First-principles data

We ran r²SCAN on the Ag-P complex formed by replacing two Cu atoms with one Ag and one P in copper (Cu) (space group Fm-3m, cubic) (4.38 Å pair in a 108-site cell, parent sites 4.37 Å apart, 2 host atoms common to both first shells) and found that its nearest P–Cu separation is 2.50 Å and its offset Δr(P) from the lattice site is 0.01 Å.
We ran DD-r²SCAN on a Sc atom occupying a Ce lattice site in ceria (cerium(IV) oxide) (spin state with total moment 1 μB for defect charge 0 and 0 μB for defect charge -1) (remark: the host itself traps this carrier about as well) and found that its E(0/-) - E_VBM is 0.86 eV and its E_CBM - E(0/-) is 2.74 eV.
We ran r²SCAN+rVV10 on the band of the bend of OH bonded to Hf and Si (mixed with the Si-O stretch of O bonded to Hf and Si; 2 modes per cell) at the reacting site after the step O-HfI3* + NH3 → O-HfI2(NH2)* + HI (earlier: HfI4 binds at O-H and loses I as HI) on α-cristobalite SiO₂(101) surface with 4.9 single silanol groups per nm² (1.6 nm² surface cell) (remark: the product may have lower forms) and found that its portion of the band attributable to the stated motion is 43 %.
We ran rev-vdW-DF2 on an ordered monolayer of the alkene C9H10 (Si-H* + R-CH=CH2 → Si-CH2CH2R*, R = benzyl) on (111)-oriented silicon passivated with one hydrogen atom on each topmost atom (coverage 3.91 molecules nm⁻², 2 per surface cell) (remark: this kind of calculation missed its lab check; such changes were mostly too negative) and found that its WF shift vs. uncoated substrate (flat-band vacuum-level step) is -0.65 eV.
When a defect pair of a Ga monovacancy and a Sc atom occupying a Ga lattice site in wurtzite gallium mononitride (space group P6₃mc, hexagonal) (charge 0, spin 3/2, about Cs symmetry, nucleus: Sc with 4 N at 1.99 to 2.11 Å, part of the defect, 4.63 Å from the atom with the most spin) is calculated with PBEsol on HSE06 geometries (remark: transition-metal guests' couplings missed their lab check), the isotropic component of the ⁴⁵Sc hyperfine interaction is -0.30 MHz and the b(⁴⁵Sc) (where A∥ = a + 2b) is 1.61 MHz.
When aqueous-phase Ge–O hydrolysis of GeF₃-OSiH₃, a cluster mimicking the oxide on SiGe, with H₃O⁺ as the acid (associative alternative to the lowest reaction path identified, at 1 M etchant with 3 more explicit waters) is calculated with PBE0-D3(BJ)/SMD//B3LYP-D4 (remark: this method missed its lab check; rough, as a constrained structure stands in for a saddle; the vibrations don't confirm a saddle), the ΔG‡ at 25 °C (maximum rise in G from the reactants or any prior minimum) is 52.1 kJ mol⁻¹.
When a bilayer of HfSSe (Se-Hf-S from the bottom) on SnS2 midway between AbC AbC and AbC BcA stacking (sites lettered from the bottom, anions in capitals, strained to a common lattice) is calculated with optB86b-vdW (remark: not checked against measurements), the out-of-plane potential difference (top minus bottom, in vacuum) is 56.5 mV.
We ran rev-vdW-DF2//r²SCAN+rVV10 on the etch reaction 1/2 Fe2O3(s) + 3 HCOOH(g) → Fe(HCOO)3(g) + 1.5 H2O(g) of periodic bulk crystal of Fe₂O₃ (space group R-3c) (remark: only r2SCAN+rVV10 has a lab check's verdict; the last uptake includes an O atom's return to its site) and found that its overall reaction energy, normalised to the number of atoms removed is 1.07 eV.
We ran ωB97M-V/SMD//B3LYP-D4 on the second transition state in the aqueous cleavage of the Si-O bond of Si(OH)-O at a corner of the cube Si8O12, whose other corners bear H (a cluster model of SiO2) by acid hydrolysis with H3O⁺ (3 further explicit waters, etchant at 1 mol/L, associative path; at this point: 2 H transfers) and found that its Wiberg bond index of the Si–O bond to the leaving group is 0.46, its intrinsic atomic orbital (IAO) charge on the Si center is 1.89 e and its IAO charge q(O) of the leaving atom is -0.91 e.
We ran CCSD(T)//ωB97X-D3(BJ) on the gas-phase protolysis AlH2(CH3) + H2 → AlH3 + CH4 and found that its ΔrH(298 K) is -13.9 kJ mol⁻¹.
We ran DD-PBE0 on HSE06 geometries on a defect pair of a W atom occupying a Hf lattice site and a Ca atom occupying a Hf lattice site in m-hafnium dioxide (charge -2, spin 1, about C1 symmetry, nucleus: O with 2 Hf at 2.04 to 2.09 Å and 1 W at 2.07 Å, 2.07 Å from the atom with the most spin) and found that its isotropic hyperfine parameter a for ¹⁷O is 2.48 MHz, its ¹⁷O dipolar hyperfine coupling T (A∥ = a_iso + 2T) is -2.60 MHz, its ¹⁷O nuclear quadrupole coupling e²Qq/h is -2.87 MHz and its Voronoi spin population of the atom is 0.080 electrons.
We ran ωB97X-D3(BJ) on the gas-phase insertion reaction of SiHCl with TaI₅ giving Ta(SiHClI)I₄ (remark: the bond is only partly broken in the product) and found that its molar reaction entropy ΔrS at T = 298 K and p = 1 bar is -172.0 J/(mol K) and its ΔZPE_rxn is 10.8 kJ mol⁻¹.
When an In atom (bonded to 6 O at 2.08 to 2.33 Å) in amorphous mixed oxide of indium, gallium and zinc in the atomic proportions 2:1:1 (quenched structure 8, no defects) is calculated with r²SCAN (remark: such values missed their lab check, which had only other elements; a learned potential made the glass; the sign means little, as η is near 1), the ¹¹⁵In NQCC (C_Q) is -165 MHz and the quadrupolar asymmetry parameter ηQ is 0.99.
We ran HSE06 (relaxed in HSE06) on interstitial O in amorphous InGaZnO4 (at a site where it rests at charge 0 as a peroxide ion, with O bonded to Ga at 1.86 Å, Ga at 2.25 Å, and O bonded to Zn at 1.92 Å) (remark: a learned potential made the glass; not checked against measurements, and a related check on crystals missed; one site in one model; includes a lasting rearrangement of the glass) and found that its correlation energy U is -0.16 eV.
We ran r²SCAN on cleavage along a (111) plane doped with As at Ir sites in iridium (Ir) (space group Fm-3m, cubic) (Γ_As = 3.91 nm⁻² (1 per 4 primitive 2D cells), cell charge q = 0, cleaved between atomic planes spaced by 2.22 Å) and found that its tensile stress across the cleavage plane when rigidly opened by 0.25 Å is 29.2 GPa, its tensile stress across the cleavage plane when rigidly opened by 0.45 Å is 33.5 GPa, its tensile stress across the cleavage plane when rigidly opened by 0.65 Å is 30.7 GPa, its tensile stress across the cleavage plane when rigidly opened by 0.9 Å is 24.4 GPa, its tensile stress across the cleavage plane when rigidly opened by 1.4 Å is 12.7 GPa and its tensile stress across the cleavage plane when rigidly opened by 2.2 Å is 3.82 GPa.
We ran r²SCAN on r²SCAN+rVV10 geometries on a C atom (bonded to 3 H and Al; one of 2 alike) of intact adsorbed AlMe2Cl on bare Ge(100), with buckled dimers (p(2×2)) (coverage 0.78 per nm²) (remark: at best metastable, as a reacted form is lower) and found that its atoms-in-molecules (AIM) charge on C in the ground state is -0.77 e, its Bader charge on C in the core-hole state, including the charge of the hole is -1.36 e, its number of electrons gained by the adsorbate on core-hole formation from Bader analysis, which overestimates the charge transfer is 0.21 and its CLS_max − CLS_min for C 1s over like atoms (initial state) is 0.20 eV.
We ran collision-limit rate theory on ωB97M-V//ωB97X-D3(BJ) on gas-phase protolytic ligand exchange between GaF₃ and (CH₃)₃CNH₂ forming Ga((CH₃)₃CNH)F₂ and HF (remark: this method missed its lab check on rates; no saddle was found, and the real rate may be far lower; the pair may be trapped as a complex) and found that its log₁₀ of the upper-bound fraction of reactive collisions at 100 °C (infinite-pressure limit) is -3.0, its log₁₀ of the upper-bound fraction of reactive collisions at 200 °C (infinite-pressure limit) is -2.5, its log₁₀ of the upper-bound fraction of reactive collisions at 300 °C (infinite-pressure limit) is -2.2 and its log₁₀ of the upper-bound fraction of reactive collisions at 400 °C (infinite-pressure limit) is -2.0.
We ran r²SCAN on Al on Zr's site next to C on O's site in HfZrO4 (space group Pc) (polar orthorhombic phase, Hf and Zr in alternate (001) planes, charge +3, at a 3-fold site of O, C1 symmetry, local vibrational mode: the 3rd highest of 3) (remark: its lab check passed, but had no case like this; may lie within the host's longitudinal optical band) and found that its harmonic wavenumber ν̃ is 807 cm^-1 and its harmonic wavenumber ν̃ with the defect's carbon-12 atom replaced by carbon-13 is 802 cm^-1.
When monoclinic (P21/c) Hf0.5Zr0.5O2 with La on 6.25% of the cation sites, Gd on 6.25% of the cation sites and compensating vacancies on 3.12% of the O sites (stress-free, one quasi-random Hf14Zr14La2Gd2O62 cell) is calculated with r²SCAN+rVV10 (remark: not checked against measurements), the shortest lattice parameter of the pseudocubic cell is 5.153 Å, the middle pseudocubic lattice parameter is 5.251 Å and the max(apc, bpc, cpc) is 5.307 Å.
When perovskite BaZrO3 with 1 Al for Zr and 1 interstitial H in 8 formula units (lowest arrangement found, stress-free, space group P1, pseudocubic axes a ≤ b ≤ c, single domain at 0 K and fixed strain) is calculated with LDA (remark: the same calculation in r2SCAN+rVV10 missed its lab check; a very soft mode makes the permittivity uncertain along one axis; functionals disagree on whether it's polar; the cell is polar, so this may be a frozen ferroelectric's response), the average static dielectric constant is 43.0, the static k-value in the a direction is 40.8, the εb(0) is 41.9 and the c-axis static κ is 46.3.
When vacancy-mediated migration of Zn in dititanium nitride (Ti₂N) (space group P4₂/mnm, tetragonal) (at a Ti lattice site with a paired Ti vacancy, rich limits bounded by the pure elements or by spontaneously forming vacancies, no competing compounds included) is calculated with RPBE on r²SCAN geometries (remark: the same calculation in r2SCAN missed its lab check; diffusion in real samples may be far faster), the Ea for diffusion, equilibrium cv, Ti-rich is 5.29 eV and the Ea for diffusion, equilibrium cv, N-rich is 3.51 eV.
We ran PBEsol ΔSCF on r²SCAN+rVV10 geometries on a C atom (bonded to 3 H and C; one of 2 alike) of intact adsorbed Hf(MeCp)2Me(OMe) on bare Mo(110) slab (coverage 0.65 × 10¹⁴ cm⁻²) (remark: not checked against measurements; partly dissociated, with a bond stretched by over 18%; at best metastable, as a reacted form is lower) and found that its core-level C 1s binding-energy shift (relative to C bonded to 3 H and C in gaseous Hf(MeCp)2Me(OMe), after adding the adsorbate-free surface's work function) is -0.74 eV.
When the etch step (*GeH)(*Si)2SiH + F2(g) → (*Si)2SiHF + *GeHF (F2 breaking the Si-Ge dimer bond) on Si₀.₅Ge₀.₅(100)-2×1 with one H saturating the dangling bond of each dimer atom (attack on the 2.46 Å bond of Si, initial distances to H, Si, Si and Ge of 1.49, 2.35, 2.36 and 2.46 Å respectively, 1.22 nm² slab cell) is calculated with r²SCAN+rVV10 (remark: one random arrangement of the alloy), the Δμ per cell along the outward normal (final minus initial surface, any gaseous product removed) is -0.22 e Å.
When a surface O atom (bonded to H and Zn, and to Zn of the adsorbate; accepting an H bond from O; 0.1 Å above the adsorbate-free surface's top heavy atom) beside the adsorbed product of the step O-H* + ZnEt2 → O-ZnEt* + C2H6 on hydroxylated wurtzite ZnO(10-10) bearing terminal OH, bridging OH and H₂O at 3.0, 3.0 and 3.0 per nm² respectively (coverage 0.75 × 10¹⁴ cm⁻²) is calculated with PBEsol ΔSCF on r²SCAN+rVV10 geometries (remark: its lab check passed, but had no case like this; the product may have lower forms), the binding energy Eb of the oxygen 1s level with respect to the vacuum level of the surface without adsorbates (calibrated to one measured line) is 536.86 eV and the O 1s CLS relative to the substrate component is 1.81 eV.
We ran r²SCAN on an In atom (bonded to 5 O at 2.05 to 2.24 Å) in amorphous mixed oxide of indium, gallium and zinc in the atomic proportions 4:1:1 (quenched structure 7, no defects) (remark: such values missed their lab check, which had only other elements; a learned potential made the glass) and found that its ¹¹⁵In NQCC (C_Q) is 110 MHz and its quadrupolar asymmetry parameter ηQ is 0.87.
When a Ga atom (bonded to 5 O; 3.70 Å from the defect) at an O vacancy (charge 0; the missing O was bonded to 2 Ga and 1 Zn; nearest metals Ga at 1.6 Å, Ga at 1.6 Å, Zn at 2.3 Å, Ga at 2.9 Å and Ga at 3.2 Å) in amorphous gallium zinc oxide with an atomic Ga:Zn ratio of 5:1 is calculated with r²SCAN (remark: not checked against measurements; a learned potential made the glass; with the core hole its sign may differ), the initial-state contribution to the Ga 1s binding energy shift from the average over Ga atoms in the defect-free film is -0.25 eV and the change in the atom's initial-state Ga 1s binding energy on introducing the defect is -0.14 eV.
When the reaction La-O + NH3 → La-NH2 + H-O of one molecule with one La-O bond in La₂Hf₂O₇ in the amorphous state (at one representative 2.57 Å La–O bond, attacked La coordinated by 6 O, leaving O by 4 La at 97°, 98° and 146° to that bond) is calculated with r²SCAN+rVV10 (remark: a learned potential made the glass; other bonds change too; the attacked bond doesn't fully break), the zero-point energy correction to the reaction energy (relative to the free gas and the empty glass) is 0.08 eV.
When the reaction Ru(CH2CHCHCH2)(PhEt)* + O* → Ru(CH2CHCHCH2)* + cyclo[C(CH2CH3)CH(O)CHCHCHCH]* on Ru(10-11) (PhEt: ethylbenzene) is calculated with harmonic transition-state theory on rev-vdW-DF2 (remark: this method missed its lab check on barriers; an adsorbate's ring lies on the surface, and has nearly left its metal; a lower path, on which other bonds change too, may exist; further bonds break past the saddle), the log10 of the forward rate coefficient in s⁻¹ per surface site at 200 °C, for unit coverages of the reactants is -25.0, the log10 of the forward rate coefficient in s⁻¹ per surface site at 300 °C, for unit coverages of the reactants is -18.1 and the log10 of the forward rate coefficient in s⁻¹ per surface site at 400 °C, for unit coverages of the reactants is -13.2.
We ran r²SCAN on r²SCAN+rVV10 geometries on a surface O atom (bonded to Ga, and to Hf of the adsorbate; 0.8 Å above the adsorbate-free surface's top heavy atom) beside the adsorbed product of the step Hf(NMe2)4 → Hf(NMe2)3* + NMe2* on clean β-Ga₂O₃(010) surface (coverage 0.73 × 10¹⁴ cm⁻²) (remark: the surface is metastable, as it has a lower form; the product may have lower forms) and found that its atoms-in-molecules (AIM) charge on O in the ground state is -1.25 e and its Bader charge on O in the core-hole state, including the charge of the hole is -0.74 e.
When an intermediate of the gas-phase ligand exchange MoHCp(CO)3 + AlCl3 → MoHCl(CO)3 + AlCpCl2 (2S+1 = 1, both reactant-side and product-side bonds present) is calculated with r²SCAN-D4//ωB97X-D3(BJ) (remark: not checked against measurements), the enthalpy relative to the separated reactants at 298 K is 10.4 kJ mol⁻¹.
We ran HSE06 on a vanadium atom occupying a Sn lattice site in tetragonal tin(II) oxide (remark: a charge may not be stable; this method missed its lab check) and found that its q_max (stable charge states) is 1 e and its lowest stable charge state is 0.00 e.
We ran r²SCAN+rVV10 on SiHCl3 adsorbed on bare bixbyite In2O3(111) (coverage 0.56 per nm², intact) (remark: not checked against measurements; at best metastable, as a reacted form is lower in r2SCAN+rVV10) and found that its adsorption energy (negative if bound) is -1.39 eV.